Crystal	Symmetry	System	Functional	Remark	Result
CrB-type YSi	-	-	r²SCAN	-	magnetic moment per atom 0.00 μB per atom
Ti3Si2	P4/mbm	(001) surface, slab: large	BEEF-vdW, on RPBE's structures	-	H adsorption energy (BEEF-vdW) -1.04 eV
trigonal La4Se2Cl3	P-3m1	-	r2SCAN+rVV10	-	ΔHf -2.27 eV/atom
hexagonal ZnTe	P6_422	neutral missing Te atom (v_{Te}), in the tellurium-rich limit	r2SCAN+rVV10	-	defect formation energy 2.97 eV
L21 MgNi2Sb	-	-	r²SCAN	-	ΔHf -0.20 eV/atom
AuScO2	P63/mmc	(10-10) surface	r2SCAN+U+rVV10	-	surface energy per unit area 1.07 J/m^2
orthorhombic Ba2Sb2O7	Cmcm	-	r²SCAN	-	volumetric mass density 6.31 g/cm^3; energy above the lowest-energy combination of other phases 115 meV per atom; cohesive energy per atom 4.79 eV/atom; Fermi-level density of states 0.15 per eV per atom
alpha-CuGaO2	-	-	r²SCAN	-	minimum directional electron effective mass 0.40 m_0; electron effective mass in the heaviest direction 0.58 m_0; energy of the next band above the CBM at the same k-point, relative to the CBM 4.19 eV; smallest splitting between the lowest and next conduction bands near the conduction band minimum 3.98 eV; energy separation between the CBM and the opposite-spin conduction band edge 0.00 eV; mh* along the lightest direction 1.59 m_0
zinc-blende CdS	F-43m	interstitial Ga	a hydrogen-like model (on r2SCAN's band mass)	a hydrogen-like estimate	donor level below the CBM (HSE06) 0.03 eV
alpha-MnSO4	-	-	r2SCAN+U	-	compression modulus 68 GPa
orthorhombic Ti2TcSi6	C222	(130) face	r²SCAN	-	surface energy per unit area 1.83 J/m^2
Hf2Al	I4/mcm	(332) surface	r²SCAN	-	work function 4.17 eV
orthorhombic Nb5Ge	Cmmm	-	r²SCAN	-	volume per atom 17.5 Å³ per atom
orthorhombic Y2Mo3O12	Pbcn	Mo-site P (P_{Mo})	r2SCAN, against HSE06's band edges	-	donor transition level below the conduction band minimum 4.75 eV
rock-salt PbPo	-	(110) face	the study of adsorption in HSE06+D4 (starting from r2SCAN+rVV10's structures)	-	HSE06+D4 adsorption energy of oxygen 2.06 eV; HSE06+D4 adsorption energy of sulfur 0.68 eV; oxygen adsorption energy minus sulfur adsorption energy using HSE06 with the D4 dispersion correction 1.38 eV
triclinic K2B4O5(OH)4·H2O	P-1	neutral missing K atom (v_{K})	r²SCAN	-	total magnetic moment difference (cell with one vacancy minus perfect cell) 0.97 μ_B